First-principles data

According to r²SCAN, the (221) surface of B2 AuZn (space group Pm-3m) has a surface energy of 0.9 J/m².

According to r2SCAN+U, a (011)-oriented surface of Mn$_2$MoF$_7$ (space group C222$_1$) has a surface energy of 0.7 J/m².

According to r²SCAN, a (100)-oriented surface of MnPdGe (space group Pnma) has a surface energy of 1.1 J/m².

According to r²SCAN, a (40-1)-oriented surface of Fe$_3$Rh$_4$ (space group C2/m) has a surface energy of 2.1 J/m².

According to r²SCAN, a (11-20)-oriented surface of NaRaP (space group P-62m) (remark: may be polar) has a surface energy of 0.6 J/m².

According to r²SCAN, a (110)-oriented surface of FeBeSi (space group I4mm) (NM calculation) has a surface energy of 2.2 J/m².

According to r²SCAN, the (100) surface of Co3NiAlSi3 (space group P21) (no spin) has a surface energy of 2.0 J/m².

At the r2SCAN+rVV10 level, a (201)-oriented surface of KBiTc$_2$O$_6$ (space group Pmn2$_1$) (remark: may be polar) shows a surface energy of 1.4 J/m².

According to r²SCAN, the (11-20) surface of Co2NiZnGa2 (space group P-3m1) has a surface energy of 1.6 J/m².

According to r²SCAN, a (100)-oriented surface of CaFe$_4$As$_{12}$ skutterudite has a surface energy of 0.9 J/m².

At the r2SCAN+rVV10 level, a (210)-oriented surface of KTaMoO$_6$ (space group P4bm) shows a surface energy of 1.0 J/m².

According to r²SCAN, a (11-21)-oriented surface of CrSi2-type niobium digermanide has a surface energy of 1.5 J/m².

According to r²SCAN, a (112)-oriented surface of Pd$_9$Pb (space group P4/mmm) has a surface energy of 1.5 J/m².

According to r²SCAN, a (102)-oriented surface of Ba$_2$IrO$_5$ (space group Pnma) has a surface energy of 0.7 J/m².

At the r2SCAN+rVV10 level, a (10-10)-oriented surface of Sc$_2$CrCo$_3$ (space group P6$_3$/mmc) shows a surface energy of 2.3 J/m².

At the r2SCAN+rVV10 level, the (20-1) surface of CsEuYF7 (space group Cm) shows a surface energy of 0.5 J/m².

At the r²SCAN level, the (110) surface of FeCo5Ga6 (space group Immm) shows a surface energy of 1.7 J/m².

According to r2SCAN+U, the (100) surface of BiMnO(BO3) (space group Pnma) has a surface energy of 0.7 J/m².

According to r²SCAN, a (103)-oriented surface of vanadium phosphide (space group I4$_1$md) (same orientation, cut at a different position) has a surface energy of 2.2 J/m².

According to r²SCAN, a (10-10)-oriented surface of MgBe$_2$(CN$_2$)$_3$ (space group P-3c1) has a surface energy of 0.2 J/m².

According to r²SCAN, a (100)-oriented surface of TiBe (space group Pm-3m) has a surface energy of 2.8 J/m².

At the r²SCAN level, a (101)-oriented surface of Mn$_5$BeB$_2$ (space group I4/mcm) shows a surface energy of 2.6 J/m².

According to r²SCAN, the (110) surface of Mn3IrB (space group Pm-3m) has a surface energy of 2.0 J/m².

According to r²SCAN, the (113) surface of Nb2V4InSn (space group P4/mmm) has a surface energy of 1.9 J/m².

According to r²SCAN, a (130)-oriented surface of LiFe$_4$N$_4$ (space group I4/m) has a surface energy of 1.2 J/m².

According to r²SCAN, a (012)-oriented surface of Sc$_2$Pd$_3$PtGa$_2$ (space group Pmc2$_1$) has a surface energy of 1.4 J/m².

According to r2SCAN+rVV10, a (110)-oriented surface of AgCu$_2$AsS$_4$ (space group I-4) (remark: may be polar) has a surface energy of 0.5 J/m².

According to r²SCAN, a (001)-oriented surface of BaCaB$_4$C$_4$ (space group P4/nbm) has a surface energy of 0.9 J/m².

At the r²SCAN level, the (011) surface of K2AgMg4Ga4NOF24 (space group Pm) (remark: may be polar) shows a surface energy of 0.6 J/m².

At the r²SCAN level, a (110)-oriented surface of HfMn$_3$Co$_8$Si$_4$ (space group Pm-3m) shows a surface energy of 2.3 J/m².

At the r²SCAN level, the (112) surface of Fe4NiPd3 (space group I4/mmm) shows a surface energy of 2.0 J/m².

At the r²SCAN level, a (0001)-oriented surface of K$_4$CdSbAs (space group R3m) shows a surface energy of 0.1 J/m².